Compound, Case, Theory, Remark, Ground-state q_Bader(Mg) [e], "Bader charge on Mg in the core-hole state, including the charge of the hole [e]"
clean MgO(100) slab, "surface Mg atom (bonded to 5 O, and to S of the adsorbate; 0.1 Å above the adsorbate-free surface's top heavy atom) beside reacted H2S (split into SH (on Mg) and H (on O)), coverage = 0.71/nm2", r2SCAN on r2SCAN+rVV10 geometries, other products may be lower, 1.67, 2.22